| crystal | space group | theory | CBM effective mass [m0] |
|---|---|---|---|
| CrPaSi2O8 | I-4m2, tetragonal | r2SCAN+U | 8.00 |
| ordered Rb0.75K0.25Br | Pm-3m, cubic | r2SCAN+rVV10 | 0.39 |
| Na2SnSe3 | P2_1/c, monoclinic | r2SCAN+rVV10 | 0.36 |
| SrSeO4 | I41/amd | DFT (r2SCAN) | 0.55 |
| CuP4Se3I | Cmce, orthorhombic | r2SCAN+rVV10 | 1.50 |
| Ba4Y3F17 | P1, triclinic | DFT (r2SCAN) | 1.70 |
| Ag2PdF5 | C2/c | DFT (r2SCAN) | 7.40 |
| lithium tellurate (Li2TeO4) | P4_122, tetragonal | DFT (r2SCAN) | 0.65 |